amorphous indium zinc oxide with an atomic In:Zn ratio of 2:1, In atom (bonded to 6 O at 2.12 to 2.26 Å), quenched sample no. 4, free of defects; DFT-r2SCAN (remark: such values missed their lab check, which had only other elements; a learned potential made the glass); ¹¹⁵In NMR quadrupolar coupling parameter C_Q 125 MHz; quadrupole asymmetry parameter η 0.33
amorphous In-Ga-Zn oxide (In:Ga:Zn = 3:1:1), In atom (bonded to 6 O; 3.11 Å from the defect) at interstitial H (charge -1; as a hydroxyl; nearest metals Ga at 2.5 Å, In at 2.6 Å, In at 2.6 Å, Ga at 2.6 Å and In at 3.1 Å); LAK on r2SCAN geometries (remark: such values missed their lab check, which had only other elements; a learned potential made the glass; metals trap two of the electrons, and in HSE06 such forms are almost never as stable as charge +1); ¹¹⁵In NMR quadrupolar coupling parameter C_Q 169 MHz
amorphous indium gallium zinc oxide with an atomic ratio of In:Ga:Zn = 3:2:1, In atom (bonded to 4 O; to 5 O without the defect; 2.78 Å from the defect) at interstitial H (charge -1; as a hydroxyl; nearest metals Ga at 2.4 Å, In at 2.5 Å, In at 2.8 Å, In at 3.0 Å and In at 3.6 Å); HSE06 on r2SCAN geometries (remark: such values missed their lab check, which had only other elements; a learned potential made the glass; it may ionize in a larger cell; metals trap two of the electrons, and in HSE06 such forms are almost never as stable as charge +1); ¹¹⁵In NMR quadrupolar coupling parameter C_Q -340 MHz
amorphous In-Ga oxide (In:Ga = 2:1), In atom (bonded to 4 O and 1 H; to 5 O without the defect; 1.90 Å from the defect) at interstitial H (charge -1; as H on metal; nearest metals Ga at 1.7 Å, In at 1.9 Å, In at 2.9 Å, In at 3.2 Å and Ga at 3.6 Å); LAK on r2SCAN geometries (remark: such values missed their lab check, which had only other elements; a learned potential made the glass; usually not the lowest form at this charge); ¹¹⁵In NMR quadrupolar coupling parameter C_Q 266 MHz
amorphous In-Ga-Zn oxide (In:Ga:Zn = 3:1:2), In atom (neighbours O at 2.08, 2.13, 2.21, 2.30 and 2.30 Å; H at 2.09 Å; nearest metal Zn at 3.16 Å; 2.07 Å from the defect) at an O vacancy holding two H (charge 0; as two H on metals; the missing O was bonded to 4 In; nearest metals In at 2.1 Å, In at 2.2 Å, In at 2.5 Å, In at 2.5 Å and Ga at 3.6 Å); HSE06 on r2SCAN geometries (remark: such values missed their lab check, which had only other elements; a learned potential made the glass); ¹¹⁵In NMR quadrupolar coupling parameter C_Q 236 MHz; quadrupole asymmetry parameter η 0.69
amorphous indium zinc oxide with an atomic In:Zn ratio of 1:1, In atom (bonded to 6 O; 2.93 Å from the defect) at interstitial H (charge -1; as H on metal; nearest metals Zn at 1.6 Å, Zn at 1.6 Å, In at 2.9 Å, In at 2.9 Å and In at 3.2 Å); HSE06 on r2SCAN geometries (remark: such values missed their lab check, which had only other elements; a learned potential made the glass; usually not the lowest form at this charge; includes a lasting rearrangement of the glass; the sign means little, as η is near 1); ¹¹⁵In NMR quadrupolar coupling parameter C_Q 209 MHz
amorphous indium zinc oxide with an atomic In:Zn ratio of 1:2, In atom (bonded to 6 O; 3.88 Å from the defect) at an O vacancy holding one H (charge -1; as H on metal; the missing O was bonded to 3 In and 2 Zn; nearest metals In at 1.8 Å, Zn at 2.1 Å, In at 2.3 Å, In at 2.8 Å and Zn at 2.9 Å); DFT-r2SCAN (remark: such values missed their lab check, which had only other elements; a learned potential made the glass; it may ionize in a larger cell; metals trap two of the electrons, and in HSE06 such forms are almost never as stable as charge +1); ¹¹⁵In NMR quadrupolar coupling parameter C_Q -175 MHz; quadrupole asymmetry parameter η 0.44
amorphous In₂O₃, In atom (bonded to 5 O; 2.94 Å from the defect) at an O vacancy (charge 0; the missing O was bonded to 4 In; nearest metals In at 1.8 Å, In at 1.9 Å, In at 2.2 Å, In at 2.9 Å and In at 3.5 Å); LAK on r2SCAN geometries (remark: such values missed their lab check, which had only other elements; a learned potential made the glass; it may ionize in a larger cell); ¹¹⁵In NMR quadrupolar coupling parameter C_Q -389 MHz
amorphous indium gallium zinc oxide with an atomic ratio of In:Ga:Zn = 1:3:6, In atom (bonded to 5 O; to 6 O without the defect; 2.45 Å from the defect) at an O vacancy (charge 0; the missing O was bonded to 3 In and 1 Zn; nearest metals In at 2.0 Å, Zn at 2.4 Å, In at 2.5 Å, In at 2.5 Å and In at 3.0 Å); DFT-r2SCAN (remark: such values missed their lab check, which had only other elements; a learned potential made the glass; it may ionize in a larger cell); ¹¹⁵In NMR quadrupolar coupling parameter C_Q -194 MHz; quadrupole asymmetry parameter η 0.86
amorphous indium gallium zinc oxide with an atomic ratio of In:Ga:Zn = 1:3:2, In atom (neighbours O at 2.08, 2.09, 2.10, 2.17, 2.38 and 2.39 Å; nearest metal Zn at 2.94 Å; 2.59 Å from the defect) at interstitial H (charge +1; as a hydroxyl; nearest metals Zn at 2.3 Å, In at 2.6 Å, Ga at 2.8 Å, Zn at 2.9 Å and Ga at 2.9 Å); LAK on r2SCAN geometries (remark: such values missed their lab check, which had only other elements; a learned potential made the glass; includes a lasting rearrangement of the glass); ¹¹⁵In NMR quadrupolar coupling parameter C_Q -112 MHz; quadrupole asymmetry parameter η 0.55
amorphous indium zinc oxide with an atomic In:Zn ratio of 5:1, In atom (bonded to 6 O; 3.91 Å from the defect) at an O vacancy holding one H (charge -1; as H on metal; the missing O was bonded to 3 In; nearest metals In at 1.8 Å, In at 2.1 Å, In at 2.4 Å, In at 3.4 Å and In at 3.6 Å); HSE06 on r2SCAN geometries (remark: such values missed their lab check, which had only other elements; a learned potential made the glass; it may ionize in a larger cell; metals trap two of the electrons, and in HSE06 such forms are almost never as stable as charge +1; the sign means little, as η is near 1); ¹¹⁵In NMR quadrupolar coupling parameter C_Q -161 MHz
amorphous In-Ga-Zn oxide (In:Ga:Zn = 10:1:1), In atom (bonded to 6 O; 3.74 Å from the defect) at an O vacancy holding one H (charge -1; as H on metal; the missing O was bonded to 4 In; nearest metals In at 1.7 Å, In at 1.9 Å, In at 2.6 Å, In at 2.6 Å and In at 4.0 Å); DFT-r2SCAN (remark: such values missed their lab check, which had only other elements; a learned potential made the glass; it may ionize in a larger cell; metals trap two of the electrons, and in HSE06 such forms are almost never as stable as charge +1); ¹¹⁵In NMR quadrupolar coupling parameter C_Q 162 MHz; quadrupole asymmetry parameter η 0.79